Calculated properties

tetragonal SrCaBi6 in P4/mmm by r²SCAN+rVV10 -> modulus of rigidity (G) 11.3 GPa, Young's modulus E 31.4 GPa, Poisson's ratio 0.39, mass density 9.28 g/cm3, B 49.6 GPa, universal elastic anisotropy (A_U) 2.4
BaSrW2O8 in I-4m2 by r2SCAN -> modulus of rigidity (G) 17.6 GPa, Young's modulus E 48.2 GPa, Poisson's ratio 0.37, mass density 5.50 g/cm3, B 60.5 GPa, universal elastic anisotropy (A_U) 9.1
tetragonal Y4IrZn3 in P4/mmm by r2SCAN -> modulus of rigidity (G) 39.0 GPa, Young's modulus E 100 GPa, Poisson's ratio 0.28, mass density 7.06 g/cm3, B 77.4 GPa, universal elastic anisotropy (A_U) 0.46
Ca7IrN6 in Ibam by r2SCAN -> modulus of rigidity (G) 49.8 GPa, Young's modulus E 126 GPa, Poisson's ratio 0.27, mass density 4.12 g/cm3, B 89.0 GPa, universal elastic anisotropy (A_U) 0.37
Mn2O(BO3) in P21/c by r²SCAN+U -> modulus of rigidity (G) 54.6 GPa, Young's modulus E 145 GPa, Poisson's ratio 0.33, mass density 4.25 g/cm3, B 134 GPa, universal elastic anisotropy (A_U) 0.60
monoclinic C10H8CdN6Se2 in P21/c by r²SCAN+rVV10 -> modulus of rigidity (G) 4.8 GPa, Young's modulus E 12.8 GPa, Poisson's ratio 0.34, mass density 2.40 g/cm3, B 13.2 GPa, universal elastic anisotropy (A_U) 3.8
rhombohedral Cs2ScInBr6 in R-3 by r²SCAN+rVV10 -> modulus of rigidity (G) 3.5 GPa, Young's modulus E 10.0 GPa, Poisson's ratio 0.41, mass density 4.09 g/cm3, B 17.7 GPa, universal elastic anisotropy (A_U) 3.5
YSc2Hf3N6 in C2/m by r2SCAN -> modulus of rigidity (G) 175 GPa, Young's modulus E 421 GPa, Poisson's ratio 0.20, mass density 9.23 g/cm3, B 235 GPa, universal elastic anisotropy (A_U) 0.03
monoclinic KC6OF5·2H2O in C2/c by r²SCAN+rVV10 -> modulus of rigidity (G) 6.4 GPa, Young's modulus E 17.7 GPa, Poisson's ratio 0.37, mass density 2.06 g/cm3, B 22.7 GPa, universal elastic anisotropy (A_U) 2.8
tetragonal VPt12Zn3 in P4/mmm by r2SCAN -> modulus of rigidity (G) 90.0 GPa, Young's modulus E 240 GPa, Poisson's ratio 0.33, mass density 18.2 g/cm3, B 241 GPa, universal elastic anisotropy (A_U) 0.36
trigonal Ti6N in P-31m by r2SCAN -> modulus of rigidity (G) 77.5 GPa, Young's modulus E 196 GPa, Poisson's ratio 0.27, mass density 4.65 g/cm3, B 140 GPa, universal elastic anisotropy (A_U) 0.20
orthorhombic Ti6BiSb in Amm2 by r2SCAN -> modulus of rigidity (G) 49.5 GPa, Young's modulus E 129 GPa, Poisson's ratio 0.30, mass density 7.04 g/cm3, B 110 GPa, universal elastic anisotropy (A_U) 0.33